Calculated properties

Compound, Symmetry, Case, Theory, Remark, Result
AlAs (F-43m) with 6.25% of the Al atoms replaced by Si (1.4×10²¹ cm⁻³), -, "periodic array of neutral dopants, at the undoped r2SCAN lattice, no spin-orbit coupling", TASK on r2SCAN geometries, not checked against measurements, Fermi energy above the conduction band edge for jellium doping of the pure host to the same electron density 0.542 eV
diamond cubic elemental silicon, -, "Ag(Si) defect, charge +1, spin 1, about Cs symmetry, nucleus: Si with 4 Si at 2.34 to 2.38 Å, 6.09 Å from the atom with the most spin", HSE06, the ground state is unsure; the isotropic part lacks core polarization, isotropic ²⁹Si hyperfine parameter A_iso -3.26 MHz; anisotropic part b of the silicon-29 hyperfine interaction (where A∥ = a + 2b) -1.27 MHz
gas-phase ligand-exchange reaction SiHF3 + BH3 → SiH2F2 + BH2F, -, -, ωB97M-V//ωB97X-D3(BJ), -, Eckart tunneling correction factor for the highest transition state at 100 °C 1; Eckart tunneling correction factor for the highest transition state at 200 °C 1; Eckart tunneling correction factor for the highest transition state at 300 °C 1; Eckart tunneling correction factor for the highest transition state at 400 °C 1
clean Ge(100)-p(2×2) with buckled dimers, -, "C atom (in C2H5; bonded to 2 H and C, and to Ge of the surface) of reacted AlEt3 (split into C4H10Al (on Ge) and C2H5 (on Ge)), coverage 0.78 per nm²", HSE06 ΔSCF on r2SCAN+rVV10 geometries, "its lab check passed, but had no case like this; other products may be lower", binding energy E_b of the carbon 1s level with respect to the vacuum level of the surface without adsorbates (calibrated to one measured line) 288.63 eV
elementary step *SiCl2I → *SiCl2 + *I on the Ni/Si-terminated (010) facet of NiSi in the cell setting with b < a < c, -, -, rev-vdW-DF2, -, "Si–I distance in the transition state, breaking bond 3.18 Å; imaginary frequency of the transition state (magnitude, rigid slab) 40 cm-1; Q_ads^TS (Bader, net) -0.29 e; ZPE correction to the forward barrier -0.02 eV"
"Co_2/Si0.5Ge0.5(100)-p(2×2), bare, buckled dimers", -, "lowest form found, including any reaction with the surface", PBEsol, "the same calculation in r2SCAN+rVV10 missed its lab check; an atom lies within the surface; it reacts with the surface, and a lower structure may well be missing", "energy per atom to break the cluster up completely into isolated adatoms on the surface 0.52 eV; formation energy per atom with respect to bulk metal -0.14 eV; cohesive energy per atom of the adsorbed cluster, including its bonding to the surface, vs. free atoms (positive = bound) 5.96 eV"
gaseous SnH3Me, -, name: trihydrido(methyl)tin, binary-encounter-Bethe (BEB) theory on G0W0 levels//ωB97X-D3(BJ), not checked against measurements, "σ_ion (total, electron impact, 12 eV) 0.249 Å²; σ_ion (total, electron impact, 15 eV) 1.53 Å²; σ_ion (total, electron impact, 20 eV) 3.86 Å²; σ_ion (total, electron impact, 30 eV) 6.77 Å²; σ_ion (total, electron impact, 50 eV) 8.56 Å²; σ_ion (total, electron impact, 70 eV) 8.63 Å²"
"hydroxylated wurtzite ZnO(0001), with 5.6 bridging OH per nm²", -, "reaction O-ZnCl* + H2O → O-Zn(OH)* + HCl (co-reactant's ligand exchange; following O-H* + ZnCl2 → O-ZnCl* + HCl; the grafted Zn is bonded to one O and one OH of the surface), 1.08 nm² cell", r2SCAN+rVV10, not checked against measurements; the polar slab has an unscreened field; the reference surface relaxed to a lower form; the surface rearranged as it relaxed, "ΔE_rxn (separated reactants → separated products, best site found) 0.86 eV"
O vacancy with added N near the interface of Al2O3 on GaAs(001) terminated by Ga, -, "0.1 Å into the amorphous Al2O3 from interface 1, the upper cation-terminated (001) face of GaAs against Al2O3", HSE06, one site in one model; includes a wider rearrangement of the stack; a lower structure may be missing; not checked against measurements, "N BE w.r.t. isolated atom (Fermi level at GaAs VB maximum, positive = bound) 2.39 eV; energy gain on capture of a neutral N atom from vacuum (Fermi level at the centre of the GaAs gap, positive if exothermic) 4.23 eV; N binding energy relative to the gas-phase atom (positive when bound, electron chemical potential at the GaAs CBM) 6.11 eV"
one H atom captured in an O vacancy in a-InGaSnO_x (In:Ga:Sn = 1:1:1), -, -, HISS, "a learned potential made the glass; not checked against measurements; leaves out levels buried in the valence band; some of its traps are shallow in r2SCAN, and may ionise in a larger cell", "site-to-site standard deviation of the filled Kohn-Sham defect level, q = -1 0.80 eV"
the second transition state in the aqueous cleavage of the Si-B bond of SiH2(OH)-BH3⁻ (a cluster model of boron-doped silicon) by water (helped by H3PO4), -, "3 further explicit waters, etchant at 1 mol/L, direct path with no adduct; at this point: Si-O forms and Si-B breaks", ωB97M-V/SMD//B3LYP-D4, -, WBI(Si–B_leaving) 0.27; IAO atomic charge at the Si centre 1.24 e; IAO atomic charge on the departing B atom -0.34 e; Wiberg bond index of the forming Si–O bond 0.12
"Al/V co-substituted Pca2₁ HfO2 (Al on 3.12% of cation sites, V on 3.12% of cation sites)", -, "stress-free, one quasi-random Hf30AlVO64 cell", HSE06 on r2SCAN+rVV10 geometries, not checked against measurements, computed bandgap energy (counting any defect levels) 3.03 eV
subsurface interstitial O beneath the ferromagnetic Ni(111) surface, -, "the most weakly bound atom of an adsorbed layer of 4.2 O atoms/nm² (2 per cell), with the others left on the surface, most stable site up to 2.15 Å deep", rev-vdW-DF2, -, "wavenumber ν̃ of the lowest of three localised oxygen vibrations in a static lattice 332 cm-1; O vibrational frequency (second highest of three modes, frozen lattice) 461 cm-1; highest of the three vibrational frequencies of O (host atoms fixed) 466 cm-1"
aqueous-phase reaction Ba(C6H4O2)(H2O)6 + H2O → Ba(C6H4O2)(OH)(H2O)6⁻ + H⁺, -, "ligand, in any protonation state: catecholate", LC-ωPBE-D3(BJ)/SMD//B3LYP-D4 with no outer waters and a literature proton hydration energy, the same calculation in ωB97M-V/SMD missed its lab check; the method's mean absolute error on like measurements is 4.1 log units, −log K_a at 25 °C 19.4
rhombohedral lanthanum aluminium oxide, -, "V(La)–H(i), charge -2, C2 symmetry, local vibrational mode: the highest of 2, mainly a stretch of O-H", RPBE at r2SCAN's lattice, -, harmonic wavenumber ν̃ 3632 cm-1
gas-phase ligand exchange Mo((CH3)3CN)2Cl2 + Si2H6 → MoH((CH3)3CN)2Cl + SiH3SiH2Cl, -, -, ωB97X-D3(BJ), -, change in entropy from reactants to products at 298 K and 1 bar 24.3 J/(mol K); change in zero-point energy on reaction 0.9 kJ/mol
amorphous In-Ga-Zn oxide (In:Ga:Zn = 4:1:1), -, "O atom (bonded to 3 In and 1 Zn; 3.15 Å from the defect) at interstitial H (charge -1; as a hydroxyl; nearest metals Zn at 2.3 Å, In at 2.6 Å, In at 2.6 Å, Zn at 2.9 Å and In at 3.0 Å)", r2SCAN, "not checked against measurements; a learned potential made the glass; it may ionize in a larger cell; metals trap two of the electrons, and in HSE06 such forms are almost never as stable as charge +1; without the cell's charged background, about 0.2 eV higher per unit of positive charge; with the core hole its sign may differ", "initial-state contribution to the O 1s binding energy shift from the average over O atoms in the defect-free film 0.56 eV; ΔE_B(O 1s, initial state) with respect to the same site in the defect-free cell -0.01 eV"
amorphous InZnO_x (In/Zn = 2/1), -, "Zn atom (bonded to 5 O; 3.34 Å from the defect) at an O vacancy (charge 0; the missing O was bonded to 3 In; nearest metals In at 1.7 Å, In at 2.3 Å, In at 2.5 Å, In at 3.0 Å and In at 3.2 Å)", r2SCAN, "such values missed their lab check; a learned potential made the glass; the structure isn't a minimum in HSE06; the sign means little, as η is near 1", nuclear quadrupole coupling constant C_Q of ⁶⁷Zn 20.1 MHz; η (EFG) 0.96
α-quartz GeO2, P3121, "N on O's site next to Y on Ge's site, charge 0, spin 1, about C1 symmetry, nucleus: Ge with 3 O at 1.74 Å and 1 N at 1.87 Å, 1.87 Å from the atom with the most spin", DD-PBE0 on HSE06 geometries, the isotropic part lacks core polarization, isotropic component of the germanium-73 hyperfine tensor 22.1 MHz; ⁷³Ge anisotropic hf coupling A_aniso (A∥ = A_iso + 2A_aniso) 0.66 MHz
"Mg/W co-substituted Pca2₁ HfO2 (Mg on 6.25% of cation sites, W on 6.25% of cation sites)", -, "stress-free, one quasi-random Hf28Mg2W2O64 cell", r2SCAN+rVV10, not checked against measurements, ⟨ε_∞⟩ 4.81
HfZrO4, Pc, "La on Hf's site next to W on Hf's site, polar orthorhombic phase, Hf and Zr in alternate (001) planes, charge -1, spin 1, about C1 symmetry, nucleus: La with 8 O at 2.23 to 2.92 Å, part of the defect, 3.68 Å from the atom with the most spin", r2SCAN on HSE06 geometries, hardly checked against measurements for such a metal; the isotropic part lacks core polarization, isotropic part of the ¹³⁹La hyperfine tensor 1.23 MHz; lanthanum-139 axial hyperfine parameter b (with A∥ = a + 2b) 0.58 MHz
amorphous InGaO_x (In/Ga = 1/2), -, "O atom (bonded to 2 In and 1 Ga at 1.84 to 2.27 Å), defect-free, quenched sample 7", LAK on r2SCAN geometries, such values missed their lab check; a learned potential made the glass, ¹⁷O quadrupole coupling constant (C_Q) 4.57 MHz
"C(100)-(2×1) diamond surface bearing two F per surface dimer, one on each atom", -, "etch step (*C)2(*CF)CF + HF(g) → (*C)(*CF)CF2 + *CH (HF breaking the C-C back bond), 1.01 nm² cell", HSE06-D3(BJ)//r2SCAN+rVV10 with a ωB97M-V cluster correction, not checked against measurements, E_ads of the reactant (negative if bound) -0.06 eV; ΔE (separated reactants → product) 4.90 eV
heavily B-doped Si3Ge (P-4m2) with 1.04% substitution on the Si sublattice (3.8×10²⁰ cm⁻³), -, "ordered alloy, periodic array of neutral dopants, site beside 4 Si, at the undoped r2SCAN lattice, site symmetry -42m, no spin-orbit coupling", r2SCAN, "the same calculation in HSE06 missed its lab check; another form is close in energy, and other methods may prefer it", "optical (conductivity) effective mass of holes in the c direction (undoped host, RBA, same carrier density) 0.322 mₑ; hole optical effective mass perpendicular to c from the rigid bands of the pristine host at equal carrier density 0.325 mₑ"
monoclinic zirconium(IV) oxide, P21/c, "Au(Zr) defect, net spin 1 μB at charge -2 and 0 μB at charge -3, in a metastable form at charge -3", HSE06 + one-dimensional multiphonon theory, "the host also self-traps holes; from an extrapolated curve; other routes probably dominate; such values missed their lab check badly, and real capture can be far faster", "direct non-radiative multiphonon capture cross-section for holes at 300 K, defect initially in charge state -3 2.6e-23 cm²; direct non-radiative multiphonon capture cross-section for holes at 450 K, defect initially in charge state -3 6.4e-22 cm²; hole capture coefficient C_p at 300 K by direct multiphonon capture, initial charge state -3 1.7e-16 cm³/s; E_a(σ_p) near 300 K, q = -3 before capture 0.18 eV"
copper, Fm-3m, "Pd solute atom at the (111) surface, unreconstructed, with the B step (close-packed, with a triangular microfacet), on the vicinal (332) surface with terraces 11.7 Å wide, one Pd per 7.6 Å of step, with Pd attached to the step as an adatom", PBEsol, -, z − z(unrelaxed step edge) -0.08 Å; in-plane offset Δx from the unrelaxed step edge in the step-down direction 2.12 Å; closest Pd-Cu contact 2.47 Å
hexagonal lanthanum sesquioxide, P-3m1, "Ge(La) defect, net spin 1 μB at charge -2 and 0 μB at charge -3", HSE06, one charge is never the lowest (negative U); it has rearranged away from the named sites; such energies were too low in their lab check, vertical emission energy for radiative electron capture at charge state -2 0.12 eV; vertical absorption energy for exciting an electron from the defect at charge -3 to the conduction band 1.97 eV
pristine amorphous InGaZnO4 surface, -, "one impact of a neutral 25 eV Ar atom, incident along the normal, aimed at a point 0.1 Å from the middle of the widest gap between the top atoms, on a line that passes 1.13 Å from O 1.8 Å below the top and 1.83 Å from Zn 2.4 Å below the top, slab at 0 K, at the moment of the greatest force on the projectile", r2SCAN molecular dynamics, "the total energy wasn't well conserved; one trajectory, not a mean; a learned potential made the glass", E_kin of the projectile 0.73 eV
reaction Mo((CH3)3CN)2(N(CH3)2)2(g) + 2 SiH4(g) → MoSi2(s) + 2 CH3C(CH2)CH3(g) + 4 HCN(g) + 9 H2(g), -, -, optB88-vdW//rev-vdW-DF2, "this method missed its lab check, putting depositions too far uphill", "electronic energy of reaction 7.42 eV; thermodynamic driving force as ΔG of reaction at 200 °C, each gas at 1 bar -1.89 eV; thermodynamic driving force as ΔG of reaction at 300 °C, each gas at 1 bar -3.50 eV; thermodynamic driving force as ΔG of reaction at 400 °C, each gas at 1 bar -5.12 eV"
gas-phase dissociation Co(vtms)(CO)(NO) → Co(vtms)(CO) + NO, -, vtms: vinyltrimethylsilane, ωB97M-V//ωB97X-D3(BJ), not checked against measurements; spin-contaminated, BDE at 0 K 1.72 eV
monoclinic hafnium(IV) oxide, -, "F(O)–Nb(Hf), in its lowest form at each charge", DD-r2SCAN, the supercell may bias an open shell's anisotropy; not checked against measurements, "P_min (q = 0), lowest principal value of the elastic dipole tensor P_ij (P > 0 for expansion) -0.1 eV; intermediate eigenvalue of the elastic dipole tensor in charge state 0 (positive for lattice expansion) 2.7 eV; P_1 in the 0 charge state (elastic dipole principal values ordered P_1 ≥ P_2 ≥ P_3, positive for dilatation of the crystal) 5.4 eV"
bare β-Si3N4(0001), -, "C atom (in CH3; bonded to 3 H, and to Si of the surface) of reacted SiHMe3 (split into C2H7Si (on N and Si) and CH3 (on Si)), coverage 0.67 per nm²", r2SCAN+rVV10, "the surface is metastable, as it has a lower form; other products may be lower", length of the shortest carbon–hydrogen bond 1.08 Å; max. C-H bond distance 1.09 Å; adsorbate–substrate bond distance d(C–Si) 1.84 Å; height relative to the topmost heavy atom of the surface before adsorption 1.4 Å